DFT results

- ZrTaNb2N4 [#156]: PET-MAD-S 1.6 (machine-learned potential) (remark: without LO-TO splitting) highest zone-center phonon 679 cm-1
- ZrPI [P3m1]: r2SCAN+rVV10 (remark: without LO-TO splitting) highest zone-center phonon 318 cm-1
- NiAgAl2 [R-3m]: EAM (force field) (remark: doubtful: it relaxed to a cell whose proportions differ from the given one's by over 8%; without LO-TO splitting) highest zone-center phonon 279 cm-1
- Ni5Ag2 [#12]: PET-OMat-S (machine-learned potential) (remark: without LO-TO splitting) highest zone-center phonon 259 cm-1